First-principles data

SrZnGa₂O₅ [C2] by LDA → electron effective mass 0.24 m_e
TiO2-II [Pbcn], +1.8% shear strain between [001] and [100] by PBEsol → computed smallest direct gap 2.718 eV [expt.: unstrained TiO2 (anatase, I41/amd): smallest direct gap = 3.5 eV]
Li₂Ba₂ZrS₅ [C2/m], biaxial ε∥ = -1%, (001) plane by r²SCAN → energy relative to the unstrained cell 1.542 meV/atom, mean in-plane stress, positive in tension -1.066 GPa
thortveitite-type Sc₂Ge₂O₇, biaxial ε∥ = +1.5%, (100) plane by MACE-MPA-0+D3(BJ) (machine-learned potential) (remark: without LO-TO splitting) → highest zone-center phonon 932 cm-1
LuNiZn₄ [P6̄m2] by MACE-MPA-0 (machine-learned potential) (remark: without LO-TO splitting) → highest zone-center phonon 267 cm-1
Sc3Pd2Ru [P4/mmm] by PBEsol → bulk modulus 134 GPa
Li₂SiS₃ [Cmc2₁], external pressure of 2 GPa by r²SCAN → longest distance from Li to its first shell of neighbours 2.458 Å, change in volume -4.472 %
Sr₃La₃P₃TeSe₂ [Cm] by r²SCAN → hole mass (harmonic mean over directions) 0.730 m_e, highest zone-centre vibration of the computed cell 256.9 cm⁻¹, energy of mixing from SrLaPSe and SrLaPTe in the R3m structure 8.767 meV/atom
NiB [Pnma] by r²SCAN (remark: without LO-TO splitting) → highest zone-center phonon 792 cm-1
Al₂GeTe [I4̄2d], sheared by +0.75% between the [100] and [001] axes by PBEsol (remark: doubtful) → static dielectric constant 14.2
MgTiCuPt [I4̄m2], cell parameters taken from MgTiIrPt by r²SCAN → density of states within about 0.2 eV of the Fermi level 0.659 states/eV per atom, mean Fermi velocity 3.235 10⁵ m/s, Drude plasma energy (mean over directions) 3.792 eV, Drude plasma energy (in the basal plane) 4.032 eV, Drude plasma energy (along c) 3.261 eV, resistivity times mean free path, ρλ (mean over directions) 12.90 10⁻¹⁶ Ω m²
ordered Mg₀.₅Zn₀.₅Se [P4̄m2], external pressure of 1 GPa by PBEsol on HSE06 bands+SOC → electron mobility at 300 K (mean over directions) 458.9 cm²/(V s), electron mobility at 300 K (in the basal plane) 461.1 cm²/(V s), electron mobility at 300 K (along c) 454.4 cm²/(V s), hole mobility at 300 K (mean over directions) 32.77 cm²/(V s), hole mobility at 300 K (in the basal plane) 33.46 cm²/(V s), hole mobility at 300 K (along c) 31.40 cm²/(V s)
SrRh₂B₂N [I4/mmm], external pressure of 2.5 GPa by PBEsol → volume 12.2 Å³/atom
Y₃NiLi₂Al₃ [P6̄2m], cell parameters taken from Y₃NiZn₂Al₃ by HSE06 (remark: doubtful: a missing or small moment may come from starting with too little spin, or none) → density of states within about 0.2 eV of the Fermi level 0.703 states/eV per atom
ordered Hg₀.₂₅Zn₀.₇₅Se₀.₂₅Te₀.₇₅ [P3m1] by PBEsol → volume 28.0 Å³/atom
Mo₂Cu₃Ag₃ [Amm2] by AM05 → density of states within about 0.2 eV of the Fermi level 0.867 states/eV per atom